r2SCAN run on hexagonal Y4AuC2S (P-6m2) finished: mean Bader basin volume (Y) = 14.7 Å³, mean Bader basin volume (Au) = 31.2 Å³, mean Bader basin volume (C) = 20.9 Å³, mean Bader basin volume (S) = 27.0 Å³
r2SCAN run on orthorhombic intermetallic Ru6Ga5Al (Cmmm) finished: resistivity times mean free path along worst axis = 7.15 ×10⁻¹⁶ Ω m²
r2SCAN run on trigonal RbAgGeF6 (P312) finished: formation energy = -2.50 eV per atom
r2SCAN run on orthorhombic intermetallic Ni3Pt (Cmcm) finished: formation energy = -0.01 eV per atom
r2SCAN run on tetragonal intermetallic FeCo5In4 (P4/mmm) finished: wavelength (dip in reflectance) = 660 nm, reflectance (dip in reflectance) = 49 %
r2SCAN run on orthorhombic intermetallic Hf3Mn (Immm) finished: shear modulus = 75.2 GPa, Young's modulus = 189 GPa, Poisson ratio = 0.26, density = 12.9 g/cm³, hydrostatic bulk modulus = 131 GPa, universal anisotropy index = 0.14
r2SCAN + spin-orbit coupling run on Y(SeH)Se (Pmn21) finished: r2SCAN gap with the coupling = 1.84 eV
r2SCAN run on CoPtCu (Pmmn) finished: net magnetic moment = 0.00 μB per atom
r2SCAN+rVV10 run on rhombohedral strontium lanthanum telluride (SrLaTe2) (R-3m) finished: interband ε2 (0.5 eV) = 2.5, interband ε2 (0.75 eV) = 5.5, interband ε2 (1 eV) = 1.7, interband ε2 (1.25 eV) = 1.4, interband ε2 (1.5 eV) = 2.9, interband ε2 (2 eV) = 1.9
r2SCAN run on tetragonal intermetallic MgPdSn4 (I4/mcm) finished: elastic constant (C11) = 102 GPa, elastic constant (C12) = 32.5 GPa, elastic constant (C13) = 44.4 GPa, elastic constant (C33) = 64.4 GPa, elastic constant (C44) = 4.0 GPa, elastic constant (C66) = 30.9 GPa
r2SCAN run on tetragonal intermetallic Ba2PdGa3Sn4 (P-4m2) finished: volume = 26.4 Å³ per atom
r2SCAN run on HfNiZn2 (Cmcm) finished: elastic constant (C11) = 187 GPa, elastic constant (C12) = 114 GPa, elastic constant (C13) = 136 GPa, elastic constant (C22) = 220 GPa, elastic constant (C23) = 104 GPa, elastic constant (C33) = 159 GPa